Simulation summary

At the DFT (r2SCAN) level, KNa3I4 (#221) (remark: doubtful: it includes the strain energy of another functional's geometry) shows an energy of mixing from NaI and KI in the Fm-3m structure of 29.73 meV/atom.